First-principles data

Crystal; Space group; Method; Remark; Energy of the lowest plasmon for the best-conducting or the mean polarisation [eV]
hexagonal CuDySn; P6₃mc; r²SCAN, for the best-conducting or the mean polarisation; above a zero of ε1 at 0.45 eV that is too damped to count; 13.99
MAB phase AlB₂Mn₂; -; r²SCAN, for the best-conducting or the mean polarisation; above a zero of ε1 at 1.68 eV that is too damped to count; 22.91
Nd4AsTe3; C2/m; r²SCAN+rVV10, for the best-conducting or the mean polarisation; above a zero of ε1 at 1.84 eV that is too damped to count; 15.48
orthorhombic S₆Ta₃Te₂W; Imm2; r²SCAN, for the best-conducting or the mean polarisation; above a zero of ε1 at 0.95 eV that is too damped to count; 21.15
tetragonal Lu₄Se₃Si; I4/mmm; r²SCAN, for the best-conducting or the mean polarisation; above a zero of ε1 at 1.52 eV that is too damped to count; 16.74
cubic LiPd₂Sb; Fm-3m; r²SCAN+rVV10, for the best-conducting or the mean polarisation; above a zero of ε1 at 2.37 eV that is too damped to count; 14.24
Sc3AsTe2; C2/m; r²SCAN, for the best-conducting or the mean polarisation; above a zero of ε1 at 1.39 eV that is too damped to count; 17.05
tetragonal Nb₅Se₂; I4/mmm; r²SCAN, for the best-conducting or the mean polarisation; above a zero of ε1 at 2.36 eV that is too damped to count; 21.81
tetragonal Al₂Cu₅Pd; P-4m2; r²SCAN, for the best-conducting or the mean polarisation; above a zero of ε1 at 2.63 eV that is too damped to count; 17.97
orthorhombic P₃Pd₂Sr₃; Cmcm; r²SCAN, for the best-conducting or the mean polarisation; above a zero of ε1 at 1.17 eV that is too damped to count; 14.19
cubic HfRe₂Ta; Fm-3m; r²SCAN, for the best-conducting or the mean polarisation; above a zero of ε1 at 1.58 eV that is too damped to count; 15.40
cubic CMn₃Sn; Pm-3m; r²SCAN, for the best-conducting or the mean polarisation; above a zero of ε1 at 0.38 eV that is too damped to count; 15.99